{"formula": "aluminum nitride", "sg": "No. 136", "case": "aluminum interstitial", "xc": "r2SCAN with HSE06 band edges", "(3+/2+) charge transition level above the VBM [eV]": 3.75, "(3+/2+) charge transition level below the CBM [eV]": 1.45, "(2+/+) charge transition level above the VBM [eV]": 3.92, "(2+/+) charge transition level below the CBM [eV]": 1.28, "(+/0) charge transition level below the CBM [eV]": 0.47, "(0/−) charge transition level above the VBM [eV]": 4.77}
{"formula": "alpha-Al2O3", "sg": "R-3c", "case": "C on Al's site next to La on Al's site", "xc": "HSE06", "(−/2−) charge transition level above the VBM [eV]": 5.81, "(−/2−) charge transition level below the CBM [eV]": 2.30}
{"formula": "CaAl2Si2-type Cd₂BaAs₂", "case": "arsenic vacancy", "xc": "DD-RSH-CAM", "remark": "further charges may be stable", "(+/0) charge transition level above the VBM [eV]": 1.04, "(+/0) charge transition level below the CBM [eV]": 0.00}
{"formula": "strontium aluminate", "sg": "No. 4", "case": "oxygen interstitial", "xc": "DD-RSH-CAM", "(+/0) charge transition level above the VBM [eV]": 2.09, "(+/0) charge transition level below the CBM [eV]": 6.20, "(0/−) charge transition level above the VBM [eV]": 4.42, "(0/−) charge transition level below the CBM [eV]": 3.88, "(−/2−) charge transition level above the VBM [eV]": 4.75, "(−/2−) charge transition level below the CBM [eV]": 3.54}